Simulation summary

Within DD-PBE0 on HSE06 geometries, interstitial Pt in β-Si3N4 (P63/m) (charge -1, spin 1/2, about C3h symmetry, nucleus: N with 3 Si at 1.73 to 1.74 Å, 5.99 Å from the atom with the most spin, mean of 6 alike) (remark: this charge is never the stable one) is found to have an isotropic ¹⁴N hyperfine coupling a of 0.77 MHz, an axial ¹⁴N hyperfine coupling b (A∥ = a + 2b) of 0.08 MHz, a quadrupole coupling eQVzz/h of ¹⁴N of -2.40 MHz and a net spin on the atom (in its Voronoi cell) of 0.002 electrons.
Within r2SCAN on HSE06 geometries, Al on N's site in wurtzite AlN (P63mc) (charge +1, spin 3/2, about C3v symmetry, nucleus: N with 4 Al at 1.86 to 1.91 Å, 3.19 Å from the atom with the most spin, mean of 6 alike) (remark: in a test radical the isotropic part was over 25% off the all-electron value) is found to have an isotropic ¹⁴N hyperfine coupling a of 5.89 MHz and an axial ¹⁴N hyperfine coupling b (A∥ = a + 2b) of 1.10 MHz.
Within r2SCAN on HSE06 geometries, a vacancy of O next to a vacancy of Si in Si2N2O (Cmc21) (charge 0, spin 1, about C1 symmetry, nucleus: N with 2 Si at 1.70 to 1.71 Å, 3.0 Å from the atom with the most spin) (remark: the ground state is unsure; in a test radical the isotropic part was over 25% off the all-electron value) is found to have an isotropic ¹⁴N hyperfine coupling a of 32.1 MHz and an axial ¹⁴N hyperfine coupling b (A∥ = a + 2b) of 16.4 MHz.
The complex formed by a missing gallium atom and tin at the gallium position in alpha-GaN (charge -1, spin 1/2, about C1 symmetry, nucleus: N with 4 Ga at 1.94 to 1.96 Å, 2.97 Å from the atom with the most spin, the higher in isotropic coupling's size of 2 such) was studied in PBEsol on HSE06 geometries, where its isotropic ¹⁴N hyperfine coupling a equals 4.09 MHz, its axial ¹⁴N hyperfine coupling b (A∥ = a + 2b) equals 2.24 MHz, its quadrupole coupling eQVzz/h of ¹⁴N equals -0.07 MHz and its net spin on the atom (in its Voronoi cell) equals 0.042 electrons.